Mg4La5Al in P4/mmm, (110) surface, 10.9 Å film | r²SCAN+SOC | WF 3.12 eV
rhombohedral AmSb in R$\bar{3}$m, #166, Pb dopant on a Sb site, 1 out of 14 | r2SCAN (remark: doubtful: it includes the strain energy of another functional's geometry) | substitution energy 1.42 eV
triclinic Ru$_{3}$Ir$_{2}$Cu$_{2}$Al$_{3}$ in P$\bar{1}$, #2, neutral Ru vacancy defect (8-fold site), 30 atoms per supercell | HSE06 | DOS within ~0.4 eV of E$_{F}$ 0.591 states/eV per atom
monoclinic Sc$_{2}$PdPt$_{3}$Zn$_{3}$ in Cm, #8 | PET-OMat-S (machine-learned potential) | shear sound speed (polycrystalline) 2.001 km/s | elastic-constant Debye temperature T$_{D}$ 265.9 K
Pb4SnS4Se in Cm | PBEsol | heat of formation -0.53 eV per atom
monoclinic InAl$_{4}$As$_{3}$Sb$_{2}$(100) slab in C2, #5, film thickness 9.4 Å | r2SCAN | E$_{surf}$ 1.20 J/m²
tetragonal Mg$_{2}$LaPd$_{2}$ in I4/mmm, #139 | PET-OMat-S (machine-learned potential) (remark: without LO-TO splitting) | ω$_{max}$(Γ) 302 cm^-1
orthorhombic MoBiO$_{4}$(010) slab in Pnc2, #30, film thickness 5.4 Å | PBEsol (remark: doubtful: differences from other cells or methods may come from unequal k-meshes, smearings or other settings) | maximum site-projected spin moment 0.000 Bohr magnetons